{"formula": "bixbyite In2O3", "sg": "Ia-3", "case": "Ti on In's site next to interstitial O, charge +2, spin 1/2, on the In site with 6 O at a mean 2.19 Å, about C1 symmetry, nucleus: Ti with 7 O at 1.91 to 2.13 Å, part of the defect, 2.13 Å from the atom with the most spin", "xc": "r2SCAN on HSE06 geometries", "remark": "not checked against measurements", "quadrupole coupling eQVzz/h of ⁴⁷Ti [MHz]": 23.8}